Formula & System & Functional & ¹⁷O HFC principal value A$_{ii}$ (lowest in magnitude) [MHz] & Oxygen-17 hyperfine interaction tensor eigenvalue with the middle absolute value [MHz] & ¹⁷O HFC principal value A$_{ii}$ (greatest in magnitude) [MHz] & Core-polarization contribution to the ¹⁷O isotropic hyperfine coupling constant [MHz] \\
\hline
baddeleyite-type HfO$_{2}$ & C-Y pair (CO–YHf), charge 0, spin 1/2, on the O site with 3 Hf at a mean 2.08 Å, about C1 symmetry, nucleus: O with 1 C at 1.47 Å and 3 Hf at 2.22 Å, 1.47 Å from the atom with the most spin & DFT-HSE06 & 0.90 & 2.74 & -31.5 & 7.71 \\
sapphire (Al$_{2}$O$_{3}$) & C-Cu pair (C$_{O}$–Cu$_{i}$), charge +1, spin 1, about C1 symmetry, nucleus: O with 4 Al at 1.84 to 2.03 Å, 2.58 Å from the atom with the most spin & DFT-HSE06 & -11.8 & -12.0 & -25.0 & 3.23 \\
monoclinic ZrO$_{2}$ & F-Y pair (FO–YZr), charge +1, spin 1/2, on the O site with 3 Zr at a mean 2.09 Å, about C1 symmetry, nucleus: O with 2 Zr at 2.16 to 2.18 Å and 1 Y at 2.40 Å, with the most spin & DFT-HSE06 & 74.9 & 75.3 & -282 & 101 \\